Crystal  Space group  Case  Functional  Maximum site-projected spin moment [μ_B]  Strain energy [meV/atom]  Axial stress under uniaxial loading (tensile positive) [GPa]
Ce1 Rb1 S2  R-3m, no. 166  uniaxial [1-100] strain of +2.4%, laterally clamped  DFT (PBEsol)  0.919  3.593  1.674